First-principles data

At the transition-state theory on rev-vdW-DF2//r²SCAN+rVV10 (no better than guessing on published processes) level, the initial uptake of Si(NCO)4 with no inhibitor on clean Cu(111) surface versus an a-SiO2 surface with 4.1 OH groups per nm² (precursor at 10 Pa) (remark: this method missed its lab check on sticking probabilities; first steps on ideal surfaces, not a film's selectivity; one patch of a glass that a learned potential made; the limits are for a further step that takes 1 s or no time; the reference surface relaxed to a lower form; the slab has a lower form; this approach missed its lab check on selectivity; uptake on Cu(111) may be too high) shows a lower limit of log10 r_uptake(Cu(111)) − log10 r_uptake(SiO2) at 250 °C of -4.2, a lower limit of log10 r_uptake(Cu(111)) − log10 r_uptake(SiO2) at 350 °C of -5.2, a log10(uptake rate on Cu(111) / uptake rate on SiO2) at 250 °C, upper limit of -1.8 and a log10(uptake rate on Cu(111) / uptake rate on SiO2) at 350 °C, upper limit of -1.3.